Calculated properties

| Formula | Symmetry | Case | Method | Remark | Calculated gap between filled and empty levels [eV] |
|---|---|---|---|---|---|
| double perovskite NiMoBa2O6 | - | neutral Ni_Mo defect, 40-atom supercell | optPBE-vdW | not the ground state; doubtful: the moment doesn't fit the electron count, so bands are partly filled on this k-mesh | 0.000 |
| Hg2CdSeTe2 | C2, #5 | - | PBEsol | doubtful: the k-points may have missed a band edge, or a crossing of bands | 0.022 |